First-principles data

BaAl₂As₂ (space group R3̄m, #166) by PET-OMat-S (machine-learned potential) → elastic stiffness constant C44 38.12 GPa, polycrystalline Poisson's ratio ν (Hill average) 0.224, polycrystalline P-wave velocity 4.854 km s⁻¹, S-wave velocity of the polycrystalline material 2.896 km s⁻¹, Debye temperature (elastic) 318.1 K
ordered LiMg₀.₅Zn₀.₅H₃ (space group R3, #146) by DFT-HSE06 → average volume per atom 8.9 Å³ per atom
ordered In₀.₄Ga₀.₆Sb (space group I4̄m2, #119) by AM05 → calculated VBM–CBM gap 0.00 eV; vs experiment: In0.4Ga0.6Sb (alloy, F-43m): band gap 0.4 eV (polycrystal, 300 K, electrical and optical)
Na₂SnZrSe₄ (space group P2/m, #10) by DFT-HSE06 → calculated VBM–CBM gap 0.21 eV
Na2CdI4 (space group I-42m) by DFT-HSE06 (remark: doubtful: two programs disagree under PBEsol) → lattice parameter c 12.21 Å
Al3Ga2As5 (space group Imm2) by PET-MAD-S 1.6 (machine-learned potential) → lowest q = 0 optical phonon frequency ν_opt (minus sign if imaginary) 65.29 1/cm
PbO₂ (space group I4₁/amd, #141), under biaxial strain of -1.5% in the (100) plane by DFT-r2SCAN → lattice parameter c 10.59 Å, ρ_calc 8.428 g cm⁻³, average nearest-neighbour interatomic distance 2.145 Å, d_min(Pb–first shell) 2.145 Å, maximum first-shell Pb–neighbour separation r_max 2.187 Å, relative change in the (100) interplanar spacing 1.137 %; vs experiment: unstrained PbO2 (plattnerite (tetragonal, C4), P42/mnm): density 9.643 g/cm³
ordered MgSe₀.₅Te₀.₅ (space group R3m, #160), under biaxial strain of -2.4% in the (0001) plane by DFT-HSE06 → calculated VBM–CBM gap 2.50 eV